First-principles data

| compound | symmetry | functional | real permittivity ε′ at 633 nm | absorptive part ε$_{2}$ of the complex permittivity for 633 nm light |
|---|---|---|---|---|
| Ca$_{2}$Ge$_{2}$Sb | #127 | r2SCAN+rVV10 | -6.9 | 27 |
| AuGeSiP$_{3}$ | #8 | DFT (r2SCAN) | 20 | 10 |
| Sr3Cu3Zn8 | Immm | DFT (r2SCAN) | -9.5 | 17 |
| Y$_{3}$Cu$_{2}$Zn | #164 | DFT (r2SCAN) | -1.5 | 9.9 |
| YAg$_{5}$Al$_{7}$ | #44 | DFT (r2SCAN) | -2.6 | 32 |
| Ti$_{2}$VFe | #123 | DFT (r2SCAN) | 5.2 | 27 |
| Y$_{2}$MgIr$_{4}$Sn$_{3}$ | #115 | DFT (r2SCAN) | 2.2 | 15 |
| Zr$_{6}$RuIr | #139 | DFT (r2SCAN) | 0.70 | 27 |
| Ta2MoIr | Fm-3m | DFT (r2SCAN) | 22 | 30 |
| Zn5GaAl2 | Pbam | DFT (r2SCAN) | -24 | 21 |
| WPd$_{4}$ | #166 | DFT (r2SCAN) | -17 | 27 |
| La$_{2}$Zn$_{3}$Al$_{5}$ | #115 | DFT (r2SCAN) | -5.8 | 28 |